Simulation summary

Formula	Space group	Theory	Remark	Result
Ba3Mg4Pd4	Immm, No. 71	r2SCAN meta-GGA	-	electronic DOS at the Fermi energy 0.41 per eV per atom
Ir3Ga2S2	R-3m	r2SCAN meta-GGA	-	Drude plasma energy ħΩ_p 3.42 eV; Fermi velocity vF (rms) 3.78 ×10⁵ m/s; interconnect figure of merit ρλ 16.7 ×10⁻¹⁶ Ω m²; minimum plasma frequency 3.39 eV; maximum plasma energy ħω_p 3.43 eV; product of resistivity and electron mean free path along the most favourable axis 16.2 ×10⁻¹⁶ Ω m²
Y2Ni3RuSi4	P-4m2, No. 115	r2SCAN meta-GGA	-	Si 3p electron count per atom (filled states) 2.9; DOS-weighted average of E − EF over occupied Si 3p states -3.75 eV
K2LaNb6Cl18	R-3	r2SCAN meta-GGA	-	hole effective mass mh* in the (001) plane 19 m_e
Rb2KIrF6	C2/m	r2SCAN meta-GGA	-	rubidium electric field gradient (Vzz) -1.34 ×10²¹ V/m²; (Vxx − Vyy)/Vzz at the Rb site 0.94; magnitude of the Rb quadrupole coupling constant 4.32 MHz; Rb NQR frequency ν_NQR (highest line) 2.46 MHz; potassium electric field gradient (Vzz) -0.82 ×10²¹ V/m²; (Vxx − Vyy)/Vzz at the K site 0.65
ordered Sc4.5Al1.5N	P-3m1, No. 164	r2SCAN meta-GGA	metallic, and in good metals electrons carry most of the heat	Pugh ratio (K/G) 1.55; longitudinal wave velocity 7.26 km s⁻¹; transverse sound velocity 4.28 km s⁻¹; average sound speed v_avg 4.74 km s⁻¹; T_Debye 533 K; minimal lattice thermal conductivity (k_min) 1.3 W/(m K)
KPuP2S7	P21/c	r2SCAN meta-GGA	-	Pu spin moment magnitude (with SOC) 4.63 Bohr magnetons; net μ_spin (SOC) 4.86 μB per formula unit
Y4Ni3Zn	Pmm2, No. 25	r2SCAN meta-GGA	-	mean atoms-in-molecules (AIM) basin volume for Y 17.3 Å³; mean atoms-in-molecules (AIM) basin volume for Ni 24.1 Å³; mean atoms-in-molecules (AIM) basin volume for Zn 24.7 Å³